Computed values

According to rev-vdW-DF2, the reaction Ru(acac)3* + H* → Ru(acac)2* + Hacac* on Ru(10-11) (Hacac: acetylacetone (enol), acac: acetylacetonate) (remark: this method missed its lab check; close to its periodic image, so may depend on the cell's size; the saddle is only one stage's, and another may be higher; the barrier may be far too high, as the path may not begin at the reactant's lowest pose; DFT didn't follow the whole path) has an activation barrier from the separately adsorbed reactants of 1.73 eV.

According to optB88-vdW//rev-vdW-DF2, the reaction MoO2Cl2* + B* → MoO2Cl* + BCl* on Mo(111) (remark: the same calculation in rev-vdW-DF2 missed its lab check; the barrier may be too low, as DFT didn't follow the whole path) has an activation barrier from the separately adsorbed reactants of 0.84 eV.